{"compound": "clean TiN(100) vs. a-SiO2 with 4.1 OH/nm²", "system": "initial uptake of W(CO)6 after the inhibitor (dimethylamino)trimethylsilane (100 Pa; a layer with a one-molecule gap in each cell wherever it stays), precursor at 10 Pa", "method": "transition-state theory on optB88-vdW//r2SCAN+rVV10 (no better than guessing on published processes)", "remark": "r2SCAN+rVV10 missed its lab check on sticking probabilities; first steps on ideal surfaces, not a film's selectivity; one patch of a glass that a learned potential made; the limits are for a further step that takes 1 s or no time; the slab has a lower form; this approach missed its lab check on selectivity; uptake on SiO2 is rough", "lower bound of log10 of the TiN(100)-to-SiO2 uptake-rate ratio at 150 °C": 12.6, "lower bound of log10 of the TiN(100)-to-SiO2 uptake-rate ratio at 250 °C": 7.5, "upper bound on log10(r_TiN(100)/r_SiO2) at 150 °C": 15.2, "upper bound on log10(r_TiN(100)/r_SiO2) at 250 °C": 13.1}